crystal & symmetry & system & experiment & theory & remark & result \\
\hline
In2GaAlP4 & Pm & -2% uniaxial strain along [010] & - & PET-OMAD-S (machine-learned potential) & - & E_strain 2.696 meV/atom; tension-positive uniaxial stress -1.894 GPa \\
RbAg2RhF6 & R-3 & - & - & r2SCAN+D3(BJ)-ATM+SOC & - & conduction-band effective mass 0.58 m₀ \\
Sc3Bi2Se & Immm & - & - & r2SCAN-L & - & average volume per atom 24.9 A^3/atom \\
Ga5N4As & Imm2 & - & - & DFT-r2SCAN & - & heat of formation -0.41 eV per atom \\
CsCuSe & Cmcm & - & - & AM05 & doubtful: it relaxed to a cell whose proportions differ from the given one's by over 8%; without LO-TO splitting & highest phonon wavenumber at q = 0 (without LO–TO splitting) 338 cm^-1 \\
BaHfV2O8 & P-3m1 & - & - & DFT-r2SCAN & - & conduction-band effective mass 1.21 m₀ \\
CaAl2Te4 & Cccm & - & - & DFT (LDA) & - & conduction-band effective mass 0.28 m₀ \\
TiCo2Si & Fm-3m & - & - & BLYP & - & average volume per atom 12.4 A^3/atom \\
KHCl2 & R-3m & - & - & DFT (LDA) & - & calculated band gap E_g 5.12 eV \\
NbSi2 & Cmcm & +2.4% biaxial strain in the (001) plane & - & DFT-PBEsol & - & lowest zone-centre optic mode frequency (negative when imaginary) 87.26 cm^-1 \\
HfZrTiS6 & Cm & +1.2% uniaxial strain along [010] & - & PET-OMAD-S+D3(BJ) (machine-learned potential) & - & lowest zone-centre optic mode frequency (negative when imaginary) 61.61 cm^-1 \\
M'-type yttrium orthotantalate & - & (100) biaxial strain, ε = +2% & - & CHGNet 0.3.0 (machine-learned potential) & - & E_strain 5.903 meV/atom; half-trace of the in-plane stress tensor (compression negative) 3.741 GPa \\
KBeAs & P-6m2 & same cell size and shape as KBeP & - & QSGW & - & calculated band gap E_g 2.04 eV \\
Pb2Hg2STe3 & R3m & - & - & revPBE0+SOC & - & calculated minimum direct energy gap 0.584 eV \\
thortveitite-type lutetium disilicate & - & under 16 GPa & Lu2Si2O7 (C2/m): refractive index 1.74 (Ce-doped) & AM05 & - & one-third of the trace of the high-frequency dielectric tensor 3.368; zero-frequency electronic refractive index (directional average) 1.835 \\
Zn2GaNO2 & Cmc21 & - & - & DFT-PBEsol & doubtful & static dielectric constant κ 10.6 \\